{"formula": "(111)-oriented orthorhombic HfGe surface", "sg": "#63", "xc": "DFT (r2SCAN)", "molecular NH3 adsorption energy (DFT, r2SCAN) [eV]": -1.09}
{"formula": "(0001)-oriented rhombohedral Li3Mg22ZrGe13 surface", "sg": "#146", "xc": "DFT (r2SCAN)", "molecular NH3 adsorption energy (DFT, r2SCAN) [eV]": -1.54}